Calculated properties

Q: What does LAK on r²SCAN geometries give for a Ga atom (bonded to 5 O; 3.18 Å from the defect) at an O vacancy with one H 6.0 Å away (charge -1; as H on metal; the missing O was bonded to 1 In and 2 Ga; the metals nearest to the vacant site are In at 2.0 Å, Zn at 2.3 Å, Ga at 2.5 Å, Ga at 3.0 Å and In at 3.1 Å) in amorphous phase of In-Ga-Zn-O with 2:3:1 cation stoichiometry (remark: such values missed their lab check; a learned potential made the glass; it may ionize in a larger cell; metals trap two of the electrons, and in HSE06 such forms are almost never as stable as charge +1; the sign means little, as η is near 1)?
A: The ⁷¹Ga quadrupole coupling C_Q (eQV_zz/h) is 17.2 MHz.

Q: What does PBEsol + defect scattering theory give for the rearranged defect that replaces one Al with C in Pd2Al3 (P-3m1, trigonal) (remark: not checked against measurements; less reliable, as a host atom has left its site)?
A: The isotropic average of the dilute-limit defect resistivity per at.% is 38.8 μΩ cm per at.%.

Task: estimate the r2SCAN result for a Ga atom (bonded to 5 O; 2.52 Å from the defect) at interstitial H (charge +1; as a hydroxyl; nearest metals Ga at 2.3 Å, Ga at 2.5 Å, In at 2.5 Å, Ga at 2.6 Å and Ga at 3.0 Å) in a-In-Ga-O (cation ratio In:Ga = 1:5) (remark: not checked against measurements; a learned potential made the glass; without the cell's charged background, about 0.2 eV higher per unit of positive charge; with the core hole its sign may differ).
Answer: Ga 1s binding energy shift in the initial-state approximation, relative to the Ga mean in the pristine film -0.01 eV and Ga 1s BE shift (initial state only, same atom, defective minus pristine) 0.05 eV

Q: What does DD-r²SCAN give for an oxygen–hafnium divacancy in baddeleyite-type hafnium dioxide (on O bonded to 3 Hf at 2.08 Å on average, magnetization 1 μB per cell at charge -1 and 0 μB per cell at charge -2) (remark: one charge is never the lowest (negative U); the host also self-traps holes; such values missed their lab check)?
A: The vertical emission energy for recombination of a valence band hole with the defect in charge state -2 is 0.55 eV and the E_opt (vertical), hole photoionization to the valence band from charge -1 is 3.73 eV.